{"compound": "YIn2N3", "space_group": "Immm, no. 71", "method": "PET-MAD-S 1.6 (machine-learned potential)", "volume [A^3/atom]": 13}
{"compound": "Hf3TiSe5Te3", "space_group": "P3m1, no. 156", "method": "HSE03", "DOS near EF (about ±0.4 eV) [states/eV per atom]": 0.206}
{"compound": "IrNi7", "space_group": "Fm-3m, no. 225", "system": "Zn(Ni) (next to 2 Ir and 10 Ni), 1 out of 28", "method": "PBEsol", "DOS near EF (about ±0.4 eV) [states/eV per atom]": 1.535, "spin polarization P close to the Fermi level [%]": -41.11, "net magnetic moment of the simulation cell (spin only) [μB]": 16.99, "highest spin magnetic moment among all atomic sites [μB]": 0.805}
{"compound": "MnNiSe2 (10-10) surface", "space_group": "P-3m1, no. 164", "system": "film 9.4 angstroms in thickness", "method": "PBEsol+SOC", "magnetic moment [μB per atom]": 0.8}
{"compound": "V2Mo (110) surface", "space_group": "I4/mmm, no. 139", "system": "film 12.8 angstroms in thickness", "method": "HSE06", "remark": "doubtful: it includes the strain energy of another functional's geometry", "surface energy per unit area [J m-2]": 2.8}
{"compound": "Sc2GaAlN4", "space_group": "Pm, no. 6", "system": "V(N)× (next to 1 Al, 2 Ga and 1 Sc), 32 atoms per supercell, pure elements as reference", "method": "PBEsol", "E_f [eV]": 3.5}
{"compound": "Zr2ZnN (100) surface", "space_group": "Cmcm, no. 63", "system": "film 6.5 angstroms in thickness", "method": "HISS", "remark": "doubtful: the cells may differ in a second way, such as a distortion that only some of them made, so their differences needn't come from the stated change", "work function Φ [eV]": 3.4}
{"compound": "VSn3S3Se5", "space_group": "Pm, no. 6", "system": "atomically thin sheet, 1L nanosheet", "method": "HSE06+D3(BJ)", "remark": "doubtful", "E_vac − E_VBM [eV]": 6.2}
{"compound": "YCo2AlC", "space_group": "Cmcm", "system": "Rh substituting for Co, 1 in 12", "method": "PBEsol", "DOS near EF (about ±0.4 eV) [states/eV per atom]": 0.606}
{"compound": "Ag2Au2GeSb3", "space_group": "P4/mmm, no. 123", "method": "TPSS", "DOS near EF (about ±0.4 eV) [states/eV per atom]": 0.480}
{"compound": "Mg2Y3 (110) surface", "space_group": "P4/mmm, no. 123", "system": "film 10.4 angstroms in thickness", "method": "r2SCAN", "DOS near EF (about ±0.2 eV) [states/eV per atom]": 1.262}
{"compound": "Cd2Zn2SSe3", "space_group": "R3m, no. 160", "system": "Te(Se) (next to 4 Zn), 1 out of 12", "method": "HSE06", "calculated maximum gap around the Fermi energy [eV]": 1.612, "calculated E_gap (HOMO-LUMO) [eV]": 1.612}
{"compound": "YAu2Ga2", "space_group": "P4/nmm", "system": "(100) surface, 6.4 Å film", "method": "r2SCAN", "surface energy per unit area [J m-2]": 1.1}
{"compound": "chalcopyrite AgAlS2", "space_group": "I-42d, no. 122", "system": "Na(Al), dopant: Na, 10%", "method": "r2SCAN", "cell parameter a [angstrom]": 5.709, "lattice parameter c [angstrom]": 10.60, "average distance from the dopant site to its 4 nearest neighbors [angstrom]": 2.612, "change in average atomic volume [%]": 1.714}
{"compound": "2H-VSe2", "space_group": "P63/mmc, no. 194", "system": "atomically thin sheet, 1L nanosheet", "method": "LDA", "magnetic moment [μB per atom]": 0.3}
{"compound": "Ga2Al2NP3", "space_group": "R3m", "system": "neutral P vacancy (next to 3 Al and 1 Ga), 32-atom cell, from the pure elements", "method": "PBEsol", "E_f [eV]": 3.1}